Simulation summary

compound, space group, system, functional, remark, vacancy-induced change in total magnetic moment [μ_B]
Ba2FeO4, I4/mmm, neutral oxygen vacancy defect, r2SCAN+U, -, 2
NaLaBe4N4, I422, neutral nitrogen vacancy defect, r²SCAN, -, 0.00
ZrV2O7, Pa-3, neutral oxygen vacancy defect, r²SCAN, -, 2
Li3SiBO5, Pna2_1, neutral silicon vacancy defect, r²SCAN, -, 0.00
LiSiBO4, R3, neutral Si vacancy, r²SCAN, -, 0.00
Sb2O5, C2/c, neutral oxygen vacancy defect, r²SCAN, -, 0.00
TiPt2Zn, Fm-3m, neutral Zn vacancy, r²SCAN, -, 0.00
Ba2CdAs2, Cmc2_1, neutral cadmium vacancy defect, r²SCAN, -, 0.00
takedaite (Ca3(BO3)2), -, neutral calcium vacancy defect, r²SCAN, -, 1.9
Ta2N, P-31m, neutral nitrogen vacancy defect, r²SCAN, -, 0.00
double perovskite LiLa2NbO6, -, neutral oxygen vacancy defect, r²SCAN, -, 0.00
BaCu2MnO6, R-3, neutral oxygen vacancy defect, r2SCAN+U, -, -4
NaCa3N, P63/mmc, neutral N vacancy, r2SCAN+rVV10, -, 0.00
KVTeO6, P3, neutral oxygen vacancy defect, r²SCAN, -, 0.00
Na2CdSiO4, I-4, neutral cadmium vacancy defect, PBEsol, -, 1.96
Ruddlesden-Popper Ba2SnO4, -, neutral oxygen vacancy defect, r²SCAN, -, 0.00
CdGa2O4, Pnma, neutral oxygen vacancy defect, r²SCAN, -, 0.00
AgAuS2, P2_1/c, neutral silver vacancy defect, r²SCAN, -, 0.00
K2ZnSiO4, I-4, neutral zinc vacancy defect, r²SCAN, -, 2
NdGaO3, Pnma, neutral O vacancy, r²SCAN, 4f moments left out, 0.00
LaCuSe2, P2_1/c, neutral selenium vacancy defect, r²SCAN, -, 0.00
double perovskite Sr2InTaO6, -, neutral oxygen vacancy defect, r²SCAN, -, 0.00
BaFeO3, R3m, neutral O vacancy, r2SCAN+U, -, 0.00
Mn2FeTaO6, R3, neutral O vacancy, r2SCAN+U, -, 2
ZnS2, P-42_1m, neutral zinc vacancy defect, r²SCAN, -, 0.00
Ba2CuFeO5, P4/mmm, neutral O vacancy, r2SCAN+U, -, 0.01
BaSrFe2O6, P4/mmm, neutral oxygen vacancy defect, r2SCAN+U, -, 1.74
Ba2YFeO6, Fm-3m, neutral O vacancy, r²SCAN, -, 1.3
wolframite-type GaTaO4, P2/c, neutral oxygen vacancy defect, r²SCAN, -, 0.00
ZnCr2O7, C2, neutral O vacancy, r2SCAN+U, -, 2
NaNi3O6, C2/m, neutral oxygen vacancy defect, r2SCAN+U, -, -2
NaSiBO4, I-4, neutral silicon vacancy defect, PBEsol, -, 0.00